v2-sregTM run on Ta2Al in I41/amd, (001) surface, 19.4 Å film finished: theoretical E_gap = 0.0 eV [measured: bulk Ta2Al (P42/mnm): band gap 0 eV (metallic, no gap)]
DFT-PBEsol run on In2AlSb3 in Imm2, No. 44, (010)-oriented surface, 20.3 Å thick layer finished: theoretical smallest valence-to-conduction band gap at the same k-point = 0.639 eV
MS1 run on Sc4ZrRu5 in P4/mmm, No. 123 (remark: doubtful: it includes the strain energy of another functional's geometry) finished: formation energy = -0.6 eV per atom
DFT-PBEsol run on Ga4B2As5Sb in P3m1, No. 156, neutral antisite arsenic on the boron sublattice (As_B) (site 2 of 2), 36-atom supercell, elemental reference states finished: defect formation enthalpy ΔH_f = -0.6 eV
PET-MAD-S 1.6 (machine-learned potential) run on Cs2AgPbCl6 in I4/m, No. 87, neutral antisite silver on the chlorine sublattice (Ag_Cl), 40-atom supercell, elemental reference states finished: defect formation enthalpy ΔH_f = 1.0 eV
DFT (r2SCAN) run on Ba3ScHf2O9 in P-3m1, No. 164, neutral interstitial nitrogen (N_i), 30-atom supercell, elemental reference states (remark: doubtful: a missing or small moment may come from starting with too little spin, or none) finished: defect formation enthalpy ΔH_f = 1.8 eV
HSE06+D3 run on WMo2Se3Te3 in Cm, sheet, 2 layers (remark: doubtful) finished: ionization potential (IP) = 4.9 eV
BLYP run on zircon-type ScVO4 in I4_1/amd, No. 141, (110)-oriented surface, 9.6 Å thick layer (remark: doubtful: it includes the strain energy of another functional's geometry) finished: surface energy γ = 0.6 J/m^2